## KBa2O6I (R-3, No. 148)
vdW-DF-cx results
remark: doubtful: the cell's symmetry or starting geometry may have kept it from a lower structure
harmonic average of the effective mass of holes over crystal directions: 2.574 m₀

## MgSc2O4 (Cmce, No. 64), using the MgLu2O4 cell parameters
r²SCAN results
remark: doubtful
harmonic average of the effective mass of holes over crystal directions: 1.183 m₀

## C18H12N2O2 (C2, No. 5)
HSEsol results
remark: doubtful
harmonic average of the effective mass of holes over crystal directions: 4.351 m₀

## SbAlO3 (R3m, No. 160)
rSCAN results
harmonic average of the effective mass of holes over crystal directions: 1.296 m₀
median optical excitation energy: 7.391 eV

## Cs2SnCl2At2 (I4/mmm)
SCAN results
harmonic average of the effective mass of holes over crystal directions: 0.363 m₀

## ScIn3AlN5 (R3m, No. 160)
r²SCAN+D3(BJ)-ATM results
harmonic average of the effective mass of holes over crystal directions: 0.535 m₀

## W2MoSe4Te2 (P3m1, No. 156), (0001) biaxial strain, ε = -0.75%
rev-vdW-DF2 results
harmonic average of the effective mass of holes over crystal directions: 0.692 m₀
elastic strain energy: 1.657 meV per atom
average in-plane stress (tensile positive): -1.492 GPa

## Sn3As4 (P-43m, No. 215)
r²SCAN results
harmonic average of the effective mass of holes over crystal directions: 0.383 m₀

## CaAgAsS4 (I-4, No. 82)
MVS results
remark: doubtful
harmonic average of the effective mass of holes over crystal directions: 3.492 m₀

## Mg4SSe3 (Amm2), +1.2% biaxial strain in the (001) plane
GLLB-SC results
harmonic average of the effective mass of holes over crystal directions: 0.783 m₀

## MgCd2HgSTe3 (Pm, No. 6)
r²SCAN results
harmonic average of the effective mass of holes over crystal directions: 0.210 m₀

## Mg2Pb2SSe3 (P3m1)
PBEsol results
harmonic average of the effective mass of holes over crystal directions: 0.950 m₀